perovskite LuGaO3 (Pnma, No. 62), (100) slab, d_slab = 11.0 Å by HSE12s+SOC -> calculated bandgap energy 4.46 eV
tungsten(IV) chloride (WCl4) (C2/m, No. 12) by HSE06+D3(BJ) -> calculated bandgap energy 1.11 eV
FeHgO (C2/m, No. 12) by HSE -> calculated bandgap energy 0.00 eV
Ba5Ga2Bi5 (C2/m, No. 12) by HISS -> calculated bandgap energy 0.00 eV
Hf4CN (I41md) by r²SCAN -> calculated bandgap energy 0.00 eV
NbIr4Al5 (P4/mmm) by MS-B86bl -> calculated bandgap energy 0.00 eV
BaIrIn2 (R3m, No. 160) by r²SCAN+SOC -> calculated bandgap energy 0.00 eV
TbSeO3Cl (Pnma, No. 62) by HISS -> calculated bandgap energy 6.64 eV
Lu2SiGeO7 (Cm) by HSE -> calculated bandgap energy 6.14 eV
In3Al2GaN5As (Cm, No. 8) by mBEEF -> calculated bandgap energy 0.00 eV
Sc5Sb4S (I4/mmm), (110) surface, 8.6 Å film by HSE -> calculated bandgap energy 0.00 eV
Cd2HgS2Se (Imm2, No. 44) by HSE -> calculated bandgap energy 1.15 eV
TiCr2Te2S4 (Cm) by HSE -> calculated bandgap energy 0.00 eV
Hf2MoRu (P4/mmm) by PBEsol+DMFT -> calculated bandgap energy 0.00 eV
MnTa2S6 (C2/m, No. 12), isolated sheet, 2 ML by HSE06+D3(BJ) -> calculated bandgap energy 0.00 eV
TaCoNi2 (I-4m2, No. 119), (100) slab, d_slab = 5.4 Å by r²SCAN -> calculated bandgap energy 0.00 eV
HfAu2Zn, film, in (110) orientation,, thickness ≈ 9 Å, Mn substituted for the outermost Hf by HSE -> calculated bandgap energy 0.00 eV
TaSn3Te4S2Se2 (Pm, No. 6) by HSE -> calculated bandgap energy 0.00 eV
ordered CdSe0.5Te0.5 (I-42d, No. 122), (110) slab, d_slab = 4.4 Å by GGA-PBEsol -> calculated bandgap energy 1.93 eV
LaRu2SiAs (I4mm, No. 107), (100) slab, d_slab = 12.6 Å by SG4 -> calculated bandgap energy 0.00 eV
PbCdOCl2 (P21/c, No. 14), (001) slab, d_slab = 8.9 Å by HSEsol -> calculated bandgap energy 3.61 eV
TaWGe (P-62m, No. 189), (10-10) slab, d_slab = 12.2 Å by v2-sregTM -> calculated bandgap energy 0.00 eV
YScTe3 (P21/m, No. 11) by HISS+SOC -> calculated bandgap energy 1.16 eV
ordered In0.5Ga0.5BAs2 (Cm, No. 8) by r²SCANh -> calculated bandgap energy 0.90 eV